First-principles data

Crystal; Space group; System; Theory; Result
Ba3SiSe; Pm-3m, no. 221; -; SevenNet-0 (machine-learned potential); B_0 17 GPa
PtVSi; P63/mmc, no. 194; +1.5% biaxial strain in the (0001) plane; PBEsol; magnetic moment per atom 0.14 μB per atom